When Si2Cl6 on the Ru(0001) surface covered by one monolayer of H occupying fcc threefold hollows (associative (non-dissociative) adsorption at 0.99 nm⁻²) is calculated with r²SCAN+rVV10 (remark: not checked against measurements), the adsorption energy (negative if bound) is -0.57 eV.